DFT results

Cu5 Mo1 [R$\bar{3}$c] | LDA | E$_f$ 0.29 eV per atom